DFT results

Task: estimate the DFT (LDA) result for a (10-10) slab of C14 Laves phase Fe2Ti in P63/mmc (film 4.0 angstroms in thickness).
Answer: work function φ 4.3 eV

Q: What does DFT (PBEsol) give for a thin (001)-oriented layer of AuAl intermetallic (approx. thickness 12 Å, Ge instead of the outermost Al)?
A: The work function φ is 4.5 eV.

Q: What does DFT (PBE) give for a thin (010)-oriented layer of CoFe intermetallic (parent-cubic {110} orientation, thickness of about 10 Å, with replacement of the outermost iron by titanium)?
A: The work function φ is 4.3 eV.

Task: estimate the DFT (PBEsol) result for the (001) surface of Co in Fm-3m (5.2 Å film).
Answer: work function φ 4.9 eV
When Co (fcc, Fm-3m) is measured, the work function is 5 eV.

Q: What does DFT (PBEsol) give for Sb replacing Se (SbSe) in a sheet of platinum selenide (PtSe2) (12.5% Sb substitution) (remark: doubtful)?
A: The work function φ is 5.5 eV.

Task: estimate the DFT (PBEsol) result for a (010) slab of orthorhombic titanium palladium silicide (TiPdSi2) in Pmn21 (film 17.2 angstroms in thickness).
Answer: work function φ 4.7 eV

Q: What does DFT (r2SCAN) give for a (010) slab of lautite (AsCuS) (film 3.8 angstroms in thickness)?
A: The work function φ is 5.1 eV.

Task: estimate the DFT (PBEsol) result for the (111) surface of L12 PdAu3 in Pm-3m (7.0 Å film).
Answer: work function φ 5.4 eV